Simulation summary

[DFT (r2SCAN)] Nb2Fe3Al (space group P63/mmc): magnetic moment = 0.00 Bohr magnetons per atom